DFT results

Compound, System, Functional, Remark, Magnitude of the difference between its faces' vacuum levels [eV]
free-standing (110) slab of monoclinic (P21/c) HfO2 with 8 cation layers, 5 H2O adsorbed on each surface per 38 Å² cell, r2SCAN on r2SCAN+rVV10 geometries, not checked against measurements; some molecules are loosely bound and turn easily; sensitive to the arrangement of H, 0.01
a free-standing (100) film of 6 cation layers cut from monoclinic (P21/c) ZrO2, with 2 HF taken up on each face per 28 Å² cell, r2SCAN on r2SCAN+rVV10 geometries, not checked against measurements; sensitive to the arrangement of H, 0.00
free-standing (011) slab of monoclinic (P21/c) Hf0.5Zr0.5O2 with 8 cation layers, "alternating planes of hafnium and zirconium, uptake of 3 H2O per 38 Å² cell on each face", PBEsol on r2SCAN+rVV10 geometries, not checked against measurements; sensitive to the arrangement of H, 0.04